diamond cubic silicon, B_Si–Ga_Si center, charge -1, spin 1/2, about C3v symmetry, nucleus: Si with 4 Si at 2.36 to 2.40 Å, 3.63 Å from the atom with the most spin, mean of 3 alike / PBEsol on HSE06 geometries (remark: probably depends on the cell's size; the isotropic part lacks core polarization) / isotropic hyperfine constant a(²⁹Si) -14.7 MHz / anisotropic ²⁹Si hyperfine constant b (A∥ = a + 2b) -4.44 MHz